Calculated properties

PBE+D3(BJ) predicts that Nb2SSe2Te (space group P3m1) has a cell parameter a of 3.440 Å, a c of 12.61 Å, a D_calc of 6.469 g cm⁻³, a ⟨dNN⟩ of 2.579 Å, a minimum first-shell coordination distance d_min of Nb of 2.444 Å and a longest Nb–neighbour distance in the first coordination sphere of 2.599 Å.